DFT results

r²SCAN gives Sc4AgAl3 (space group Pmmm) a cell length a of 3.402 Å, a unit-cell edge length b of 4.785 Å and a lattice parameter c of 9.590 Å.
HSE06 predicts that a (11-20) slab of V$_{4}$ZnC$_{2}$S (space group #187) (7.5 Å film) has a density of states N(E) averaged over approximately E$_{F}$ ± 0.2 eV of 0.352 states/eV per atom.
vdW-DF-cx gives Co$_{2}$Ni$_{2}$PdSi$_{10}$ (space group #44) (remark: doubtful: it includes the strain energy of another functional's geometry) an enthalpy of mixing ΔH$_{mix}$ from the Immm end members Co$_{2}$Ni$_{3}$Si$_{10}$ and Co$_{2}$Pd$_{3}$Si$_{10}$ of 8.299 meV per atom.
PBEsol predicts that PdGa$_{3}$ (space group #63) has an incompressibility of 98 GPa.
r²SCAN predicts that N$_{C}$ in rhombohedral Ni$_{3}$C (1 in 8) has a density of states N(E) averaged over approximately E$_{F}$ ± 0.4 eV of 0.595 states/eV per atom.
LDA predicts that a (001) slab of Ca$_{4}$Sn$_{2}$N (space group #141) (14.3 Å film) has a WF of 3.52 eV.
mBEEF predicts that a (010) slab of MnBSi (space group #11) (5.7 Å film) (remark: doubtful) has a WF of 4.82 eV.
WC predicts that the (100) surface of In5PAs4 (space group Imm2) (4.3 Å film) has a valence band maximum below the vacuum level of 5.16 eV.